Calculated properties

Crystal & Symmetry & Theory & Result \\
\hline
C14H15NOS & Pc & r2SCAN+rVV10 & elastic tensor component C11 38.4 GPa; elastic tensor component C12 13.3 GPa; elastic tensor component C13 8.9 GPa; elastic tensor component C22 15.6 GPa; elastic tensor component C23 7.8 GPa; elastic tensor component C33 16.5 GPa \\
iridium aluminum silicide IrAl6Si2 & P-62m & r2SCAN meta-GGA & elastic tensor component C11 220 GPa; elastic tensor component C12 81.6 GPa; elastic tensor component C13 50.6 GPa; elastic tensor component C33 188 GPa; elastic tensor component C44 58.3 GPa \\
YMg3Ga2 & Immm & r2SCAN meta-GGA & elastic tensor component C44 32.8 GPa; elastic tensor component C55 45.5 GPa; elastic tensor component C66 30.1 GPa \\
Ag-Au-In compound Ag3Au3In & P6_3/m & r2SCAN meta-GGA & elastic tensor component C11 162 GPa; elastic tensor component C12 107 GPa; elastic tensor component C13 85.9 GPa; elastic tensor component C33 168 GPa; elastic tensor component C44 20.9 GPa \\
KP4N7 & Pnma & r2SCAN meta-GGA & elastic tensor component C11 252 GPa; elastic tensor component C12 80.6 GPa; elastic tensor component C13 53.5 GPa; elastic tensor component C22 239 GPa; elastic tensor component C23 46.8 GPa; elastic tensor component C33 295 GPa \\
vanadium chromium germanide V5CrGe2 & P-4m2 & r2SCAN meta-GGA & elastic tensor component C11 308 GPa; elastic tensor component C12 108 GPa; elastic tensor component C13 93.2 GPa; elastic tensor component C33 366 GPa; elastic tensor component C44 85.3 GPa; elastic tensor component C66 86.0 GPa \\
Mn5Sn7 & I4mm & r2SCAN meta-GGA & elastic tensor component C11 104 GPa; elastic tensor component C12 33.3 GPa; elastic tensor component C13 28.7 GPa; elastic tensor component C33 97.8 GPa; elastic tensor component C44 25.3 GPa; elastic tensor component C66 40.4 GPa \\
Ca-Ru-Al compound CaRu2Al10 & Cmcm & r2SCAN meta-GGA & elastic tensor component C44 73.5 GPa; elastic tensor component C55 68.0 GPa; elastic tensor component C66 58.7 GPa \\